Simulation summary

Formula	Space group	Case	Method	Remark	Result
baddeleyite-type HfO₂	-	Taᵢ center, charge -2, spin 1/2, about C1 symmetry, nucleus: Hf with 7 O at 2.03 to 2.28 Å, 4.32 Å from the atom with the most spin	DD-PBE0 on HSE06 geometries	this charge is never the stable one	∫(ρ↑ − ρ↓) dV over the atom's Voronoi cell 0.001 electrons
m-phase HfO₂(010) film between TiN(001) contacts	-	added N atom (bonded to 4 Hf at 2.09 to 2.33 Å; 4.3 Å into the monoclinic HfO2(010) from the electrode's outer plane) at N on O's site (4.3 Å into the monoclinic HfO2(010) from the electrode's outer plane) in a stack	r²SCAN ΔSCF	atoms' shifts narrowly missed their lab check; one small model of the interface; the stack has a lower, rebuilt form; includes a wider rearrangement of the stack	Fermi-level-referenced N 1s binding energy (calibrated with one measured line) 396.63 eV; N 1s core-level shift relative to the mean binding energy inside the defect-free electrode -0.41 eV
cyclo[CH(Si)CHCHCHCH]/PtSi(011), Si-terminated (axes b < a < c)	-	-	RPBE//rev-vdW-DF2	the same calculation in rev-vdW-DF2 missed its lab check	energy of formation from SiH₄(g), CH₄(g) and H₂(g) 6.19 eV
anatase TiO₂	I4₁/amd, tetragonal	Znᵢ center	r²SCAN with HSE06 band edges + a hydrogenic model with r²SCAN's band mass	a lower state may be missing; the host's gap is unsure	(2+/1+) CTL above the VBM 3.62 eV; (2+/1+) CTL below the CBM 0.02 eV; (1+/0) CTL above the VBM 3.63 eV; (1+/0) CTL below the CBM 0.00 eV